Computed values

Crystal & Space group & Case & Functional & Remark & Result \\
\hline
Bi3 Sc1 Se2 Te4 & Pm & - & HSE06+D3(BJ) & - & calculated band gap 1.0 eV \\
Ac1 Cs1 F4 & P4/mmm & under uniaxial strain of +2% in the [001] direction & DFT (r2SCAN) & - & static dielectric constant κ 8 \\
Cs4Sn3PbSb4 & P3m1 & - & SevenNet-0 (machine-learned potential) & - & wavenumber of the lowest-lying optical phonon at the Brillouin zone centre (negative if imaginary) 19.10 cm⁻¹ \\
Ga1 O6 V3 & R3 & using the ScV$_{3}$O$_{6}$ cell parameters & DFT (PBEsol) & without LO-TO splitting & ω$_{max}$(Γ) 564 cm⁻¹ \\